Q: What does r²SCAN+rVV10 give for Ag3NbSe3S (space group R3m)?
A: The total magnetic moment per atom is 0.00 μB per atom.

Q: What does r2SCAN give for Cd2AsBr (space group P-4m2)?
A: The total magnetic moment per atom is 0.00 μB per atom.